| Formula | Space group | Theory | Calculated band gap [eV] |
|---|---|---|---|
| Hf<sub>2</sub>InP | P6<sub>3</sub>/mmc | AM05 | 0.0 |
| In<sub>5</sub>BP<sub>4</sub>Sb<sub>2</sub> | Pm | HSE06 | 0.5 |
| RhSiS | P21/c | PBEsol | 0.0 |
| Bi<sub>2</sub>Si<sub>2</sub>O<sub>7</sub> | Fd-3m | r²SCANh | 3.8 |